DFT results

amorphous Hf62Sr38 oxynitride with 20% N by r2SCAN+rVV10 (remark: a learned potential made the glass) -> harmonic heat capacity (500 K) 0.336 J/(g K), harmonic heat capacity (600 K) 0.346 J/(g K)
Si0.878N0.122:H glass (10 at.% H, 2.283 g/cc) by r2SCAN+rVV10 (remark: a learned potential made the glass) -> harmonic heat capacity (500 K) 0.900 J/(g K), harmonic heat capacity (600 K) 0.934 J/(g K)
amorphous Si62B27Ca11 oxynitride with 19% N by r2SCAN+rVV10 (remark: a learned potential made the glass) -> harmonic heat capacity (500 K) 1.00 J/(g K), harmonic heat capacity (600 K) 1.07 J/(g K)
SiCaON glass (32.4 at.% Si, 5.3 at.% Ca, 46.7 at.% O and 15.6 at.% N) by r2SCAN+rVV10 (remark: a learned potential made the glass) -> harmonic heat capacity (500 K) 0.945 J/(g K), harmonic heat capacity (600 K) 1.01 J/(g K)